Simulation summary

* MoNbW4 (No. 12), +1.5% uniaxial strain along [010]: vdW-DF2 electronic DOS in a window of about ±0.2 eV centered on the Fermi energy 0.439 states/eV per atom, E_strained − E_unstrained 3.255 meV atom⁻¹, axial stress under uniaxial loading (tensile positive) 4.118 GPa
* As2In3N (No. 156), +2% biaxial strain in the (10-10) plane, other dimensions held: GGA-PBEsol lowest zone-center optical phonon frequency (negative if imaginary) 38.18 cm⁻¹
* CdMg3O4 (No. 166): GGA-PBEsol volume 10 Å³ per atom
* half-Heusler magnesium silver antimonide: r²SCAN a 6.505 Å, calculated density 6.126 g cm⁻³, avg. NN distance r_NN 2.817 Å, mean nearest-neighbour (NN) distance of silver for a coordination number of 8 2.817 Å
* MnTeF (P3m1): PBEsol+DMFT (remark: not the ground state) calculated bandgap energy 0.0 eV
* SiSe2 (silicon diselenide) (No. 72): HSE lowest zone-center optical phonon frequency (negative if imaginary) -28.93 cm⁻¹
* AgAuS2 (No. 12), -1% uniaxial strain along [100]: DFT-LDA (remark: without LO-TO splitting) top zone-centre optical mode 319 cm⁻¹
* MgRuSc2 (No. 123), on the lattice of MgSc2Zr: r²SCAN (remark: without LO-TO splitting) top zone-centre optical mode 267 cm⁻¹